adsorbate-free Pt (111) facet, Cl atom (bonded to 3 Pt of the surface) of the adsorbed product of the step TiCl4 → TiCl3* + Cl*, adsorption density 0.94 nm⁻²
functional: RPBE ΔSCF on r2SCAN+rVV10 geometries
remark: not checked against measurements; the program warned about the relaxation's electronic state; the product may have lower forms
Cl 2p3/2 BE shift (after adding the work function of the surface without adsorbates, reference: Cl attached to Ti in TiCl₄ vapor): -1.88 eV

non-crystalline Ta₂O₅ carrying 4.7 OH per nm² of surface, Cl atom (bonded to Mo; accepting an H bond from O; Cl-Mo 2.42 Å) of intact adsorbed MoO2Cl2, adsorption density 0.79 nm⁻²
functional: r2SCAN ΔSCF on r2SCAN+rVV10 geometries
remark: not checked against measurements; one small patch, and a learned potential made the glass; the surface is metastable, as it has a lower form
ΔBE(Cl 2p3/2) vs. Cl bonded to Mo in MoO₂Cl₂(g): -3.72 eV
initial-state contribution to the chlorine 2p3/2 chemical shift from chlorine bonded to molybdenum in MoO₂Cl₂ vapour: -2.38 eV
final-state relaxation contribution to the Cl 2p3/2 chemical shift from chlorine bonded to molybdenum in the free MoO₂Cl₂ molecule: -1.34 eV

F/AlN(0001) at θ = 0.75 F per surface Al, Cl atom (in ClH2Si; bonded to Si, and to Al of the surface) of reacted SiH2Cl2 (split into ClH2Si (on Al and F) and Cl (on Al)), adsorption density 1.00 nm⁻²
functional: PBEsol ΔSCF on r2SCAN+rVV10 geometries
remark: not checked against measurements; the slab has an unscreened polarization field; other products may be lower
ΔBE(Cl 2p3/2) vs. Cl bonded to Si in SiH₂Cl₂(g): 0.59 eV

Si(100)-p(2×2) (clean, buckled dimers), Cl atom (in Cl4Ta; bonded to Ta; one of 3 alike) of reacted TaCl5 (split into Cl4Ta (on Si) and Cl (on Si)), adsorption density 0.85 nm⁻²
functional: PBEsol ΔSCF on r2SCAN+rVV10 geometries
remark: not checked against measurements; other products may be lower; less sure, as electrons probably drifted into a level that the hole pulls down
Cl 2p3/2 core-level shift vs. the mean of the 5 Cl atoms bonded to Ta in gas-phase TaCl₅: -1.92 eV

adsorbate-free Rh (111) facet, Cl atom (bonded to 3 Rh of the surface; one of 2 alike) of the adsorbed product of the step TiCl3* → TiCl2* + Cl* (earlier: TiCl4 dissociates at its bond to Cl), adsorption density 1.01 nm⁻²
functional: PBEsol ΔSCF on r2SCAN+rVV10 geometries
remark: not checked against measurements; the product may have lower forms
Cl 2p3/2 BE shift (after adding the work function of the surface without adsorbates, reference: Cl attached to Ti in TiCl₄ vapor): -2.05 eV

α-cristobalite SiO2(101) with 4.9 single silanols per nm², Cl atom (in Cl3HTa; bonded to Ta; Cl-Ta 2.35 Å; one of 2 alike) of the adsorbed product of the step O-TaCl4* + SiH4 → O-TaHCl3* + SiH3Cl (earlier: TaCl5 binds at O-H and loses Cl as HCl), coverage 0.61 per nm²
functional: PBEsol ΔSCF on r2SCAN+rVV10 geometries
remark: not checked against measurements; the product may have lower forms
Cl 2p3/2 core-level shift vs. the mean of the 5 Cl atoms bonded to Ta in gas-phase TaCl₅: -1.04 eV

clean monoclinic ZrO₂(1̄11) surface, Cl atom (in Cl3Ti; bonded to Ti) of the adsorbed product of the step TiCl3* → TiCl2* + Cl* (earlier: TiCl4 dissociates at its bond to Cl), adsorption density 0.75 nm⁻²
functional: PBEsol ΔSCF on r2SCAN+rVV10 geometries
remark: not checked against measurements; the product may have lower forms
ΔBE(Cl 2p3/2) vs. Cl bonded to Ti in TiCl₄(g): -2.24 eV

uncovered (111) face of Y₂O₃ in its bixbyite form, Cl atom (bonded to 3 Y of the surface) of reacted HCl (split into Cl (on Y) and H (on O)), adsorption density 0.52 nm⁻²
functional: PBEsol ΔSCF on r2SCAN+rVV10 geometries
remark: not checked against measurements; other products may be lower
ΔBE(Cl 2p3/2) vs. Cl bonded to H in HCl(g): -3.98 eV

bare cubic TaN(100), distorted, Cl atom (bonded to 2 Ta of the surface) of reacted SiCl2 (split into ClSi (on N and Ta) and Cl (on Ta)), coverage 0.65 per nm²
functional: PBEsol ΔSCF on r2SCAN+rVV10 geometries
remark: not checked against measurements; the thin slab distorts; the surface is metastable, as it has a lower form; includes a rearrangement of the slab; the slab is probably too thin, so it may be 0.4 eV off; other products may be lower
Cl 2p3/2 BE shift (after adding the work function of the surface without adsorbates, reference: Cl attached to Si in SiCl₂ vapor): -3.57 eV

(100)-oriented Si₀.₅Ge₀.₅ with a bare surface (tilted dimers, p(2×2) superstructure), Cl atom (bonded to Al, and to Si of the surface) of intact adsorbed AlMe2Cl, adsorption density 0.82 nm⁻²
functional: PBEsol ΔSCF on r2SCAN+rVV10 geometries
remark: not checked against measurements; one random arrangement of the alloy; at best metastable, as a reacted form is lower
E_B(Cl 2p3/2) minus E_B of Cl bonded to Al in gaseous AlMe2Cl: -0.98 eV

adsorbate-free Cu (100) facet, Cl atom (bonded to 4 Cu of the surface) of reacted Si2Cl6 (split into Cl5Si2 (on Cu) and Cl (on Cu)), adsorption density 0.99 nm⁻²
functional: PBEsol ΔSCF on r2SCAN+rVV10 geometries
remark: not checked against measurements; other products may be lower
Cl 2p3/2 BE shift (after adding the work function of the surface without adsorbates, reference: Cl attached to Si in Si₂Cl₆ vapor): -3.01 eV

bare bixbyite In2O3(111), Cl atom (in Cl3Zr; bonded to Zr) of reacted ZrCl4 (split into Cl3Zr (on In and O) and Cl (on In)), coverage 0.56 per nm²
functional: HSE06 ΔSCF on r2SCAN+rVV10 geometries
remark: not checked against measurements; other products may be lower
ΔBE(Cl 2p3/2) vs. Cl bonded to Zr in ZrCl₄(g): -2.40 eV

clean monoclinic HfO₂(001) surface, Cl atom (bonded to Si; one of 2 alike) of intact adsorbed SiCl4, adsorption density 0.95 nm⁻²
functional: HSE06 ΔSCF on r2SCAN+rVV10 geometries
remark: not checked against measurements; the surface is metastable, as it has a lower form; at best metastable, as a reacted form is lower
ΔBE(Cl 2p3/2) vs. Cl bonded to Si in SiCl₄(g): -3.52 eV